DFT results

* diamond-cubic Ge (space group Fd-3m), S on Ge's site next to a vacancy of Ge, at the measured lattice, charge -2, C3v symmetry: DFT (r2SCAN) mean S–Ge distance over 3 neighbors of the defect S atom in a 64-site cell with one k-point 2.425 Å, net integrated spin magnetization 0 μ_B